First-principles data

HSE06 at r²SCAN's lattice predicts that As on C's site next to interstitial H in C (Fd-3m) (charge 0, C3v symmetry, local vibrational mode: the highest of 2, mainly a stretch of As-H) has a harmonic wavenumber of 2839 cm-1.

PBEsol predicts that the band of the bend of GeH bonded to three Ge (2 modes per cell) at the reacting site before the step AsH3(g) + H* → AsH2* + H2(g) (at a surface Ge atom) on H-terminated Ge(111) (1.2 nm² per periodic cell) has a harmonic wavenumber (intensity-weighted mean) of 538 cm-1.

rev-vdW-DF2 gives the band of the O-H stretch of OH bonded to two Al (the lower in wavenumber of 2 such; 2 modes per cell) at the reacting site before the step O-H* + Hf(MeCp)2Me(OMe) → O-Hf(MeCp)2(OMe)* + CH4 on hydroxylated α-Al2O3(0001), with 15.3 bridging OH per nm² (1.4 nm² cell) (remark: such values missed their lab check in r2SCAN+rVV10) a harmonic wavenumber (intensity-weighted mean) of 3672 cm-1.

rev-vdW-DF2 predicts that the band of the Si-Cl stretch of Cl bonded to Si (mixed with the skeletal bend at Si bonded to two C, Cl and O; one mode per cell) at the reacting site after the step O-H* + SiMe3Cl → O-SiMe2Cl* + CH4 on a-SiO2 with 4.1 surface OH sites per nm² (1.5 nm² per periodic cell) (remark: such values missed their lab check in r2SCAN+rVV10; one small patch, and a learned potential made the glass; the product may have lower forms; less sure, as it couples to atoms that were held) has a harmonic wavenumber of 446 cm-1.

PBEsol predicts that the band of the C-H stretch of CH2 bonded to C and N (the higher in wavenumber of 2 such; 2 modes per cell) at the reacting site after the step Si-H* + Hf(NEtMe)4 → Si-Hf(NEtMe)3* + HNEtMe on Si(100)-(2×1)-H phase with all dimers doubly occupied as H–Si–Si–H (1.2 nm² per periodic cell) (remark: the product may have lower forms) has a harmonic wavenumber (intensity-weighted mean) of 2971 cm-1.

r2SCAN gives the N–H complex (N(O)–H(i)) in ZnGaInO4 (P2/m) (Ga and Zn ordered in rows, charge 0, Cs symmetry, local vibrational mode: the 3rd highest of 3, a bend or wag of H across its bond to N) a harmonic wavenumber of 931 cm-1 and a harmonic wavenumber (¹⁵N in place of ¹⁴N at the defect's N) of 931 cm-1.

r2SCAN predicts that the H–H complex (H(i)–H(i)) in zinc-blende Si0.5Ge0.5 (F-43m) (an ordered alloy, charge 0, C2v symmetry, local vibrational mode: the 3rd highest of 4, mainly a rattling of the whole H2 molecule) has a harmonic wavenumber of 694 cm-1, a harmonic wavenumber (64-site cell, one k-point) of 711 cm-1 and a harmonic wavenumber (D in place of H at both of the defect's H) of 499 cm-1.

PBEsol at r²SCAN's lattice predicts that N incorporated on the O sublattice (N(O)) in c-In2O3 (charge -1, C1 symmetry, local vibrational mode: the only one, mainly a stretch of In-N) (remark: its lab check passed, but had no case like this) has a harmonic wavenumber of 678 cm-1.

rev-vdW-DF2 predicts that the band of the umbrella of CH3 bonded to Si (one mode per cell) at the reacting site after the step N-H* + SiMe2(NMe2)2 → N-SiMe(NMe2)2* + CH4 on β-Si3N4(0001) surface terminated with 6.0 NH2 and 6.0 NH per nm² (1.5 nm² per periodic cell) (remark: such values missed their lab check in r2SCAN+rVV10; the product may have lower forms) has a harmonic wavenumber of 1237 cm-1.

RPBE at r²SCAN's lattice gives Ba on Hf's site next to Si on Hf's site in monoclinic HfO2 (P21/c) (charge -2, C1 symmetry, local vibrational mode: the highest of 2, mainly a stretch of O-Si) (remark: its lab check passed, but had no case like this) a harmonic wavenumber of 877 cm-1.

RPBE at r²SCAN's lattice gives the C–Ti complex (C(O)–Ti(Zr)) in baddeleyite (ZrO2) (charge +2, at a 3-fold site of O, C1 symmetry, local vibrational mode: the only one) (remark: its lab check passed, but had no case like this) a harmonic wavenumber of 889 cm-1.

ωB97X-D3(BJ) predicts that gaseous RhHCl⁺ (triplet, rearranged, cation of: chlorohydridorhodium) has a harmonic wavenumber (mode 1 of 3 in ascending order) of 216 cm-1, a harmonic wavenumber (mode 2 of 3 in ascending order) of 542 cm-1 and a harmonic wavenumber (mode 3 of 3 in ascending order) of 2935 cm-1.

ωB97X-D3(BJ) gives gaseous CH2Br (name: bromomethyl radical) a harmonic wavenumber (mode 1 of 6 in ascending order) of 196 cm-1, a harmonic wavenumber (mode 2 of 6 in ascending order) of 737 cm-1, a harmonic wavenumber (mode 3 of 6 in ascending order) of 940 cm-1, a harmonic wavenumber (mode 4 of 6 in ascending order) of 1403 cm-1, a harmonic wavenumber (mode 5 of 6 in ascending order) of 3202 cm-1 and a harmonic wavenumber (mode 6 of 6 in ascending order) of 3353 cm-1.

PBEsol at r²SCAN's lattice predicts that C on Si's site next to C on Si's site in 4H-SiC (P63mc) (4H polytype, charge +2, C1 symmetry, local vibrational mode: the highest of 4 found about its light atoms, mainly a stretch of C-C) (remark: the structure may be metastable in r2SCAN; the structure changed as it relaxed; further local modes may be missing) has a harmonic wavenumber of 1054 cm-1.

HSE06 at r²SCAN's lattice gives the Ta–H complex (Ta(Hf)–H(i)) in ordered Hf0.5Zr0.5O2 (Pc) (polar orthorhombic phase, Hf and Zr in alternate (001) planes, charge 0, C1 symmetry, local vibrational mode: the highest of 3, mainly a stretch of Ta-H) a harmonic wavenumber of 1776 cm-1.